Computed values

| Formula | Case | Method | Remark | Result |
|---|---|---|---|---|
| interstitial hydrogen in amorphous tin zinc oxide (Sn:Zn = 2:1) | averaged over sites | HSE06 (relaxed in HSE06) | a learned potential made the glass; not checked against measurements; leaves out levels buried in the valence band, so may be too shallow; some of its traps are shallow in r2SCAN, and may ionise in a larger cell | E_KS − E_CBM of the filled defect level, charge -1, hydroxyl plus two trapped electrons -1.08 eV |
| V_OH defect (one H inside an O vacancy) in a-In-Sn-Zn-O with In:Sn:Zn = 4:1:1 | averaged over sites | DD-PBE0 | a learned potential made the glass; not checked against measurements; leaves out levels buried in the valence band, so may be too shallow; some of its traps are shallow in r2SCAN, and may ionise in a larger cell | E_KS − E_CBM for the filled defect level, q = -1 -1.14 eV |
| V_O in amorphous In-Ga-Mg-O (In:Ga:Mg = 1:1:1 at. ratio) | O-site coordination 1 In + 1 Ga + 1 Mg, mean of 4 sites | hybrid DFT (HSE06) | a learned potential made the glass; probably too shallow; leaves out levels buried in the valence band | E_KS − E_CBM for the filled defect level, q = 0 -1.63 eV |
| H_i defect in amorphous In-Sn-Zn oxide, cation ratio In:Sn:Zn = 1:1:1 | averaged over sites | DD-PBE0 | a learned potential made the glass; not checked against measurements; leaves out levels buried in the valence band, so may be too shallow; some of its traps are shallow in r2SCAN, and may ionise in a larger cell | E_KS − E_CBM of the filled defect level, charge -1, hydroxyl plus two trapped electrons -1.36 eV |
| interstitial H in amorphous In-Mg-Zn oxide (In:Mg:Zn = 3:1:2) | mean over sites | HISS | a learned potential made the glass; not checked against measurements; leaves out levels buried in the valence band, so may be too shallow; some of its traps are shallow in r2SCAN, and may ionise in a larger cell | E_KS − E_CBM of the filled defect level, charge -1, hydroxyl plus two trapped electrons -1.27 eV |
| an O vacancy holding one H in amorphous In-Si oxide (In:Si = 5:1) | mean over sites | DFT (r2SCAN) | a learned potential made the glass; not checked against measurements; leaves out levels buried in the valence band, so may be too shallow; some of its traps are shallow in r2SCAN, and may ionise in a larger cell | E_KS − E_CBM for the filled defect level, q = -1 -0.13 eV |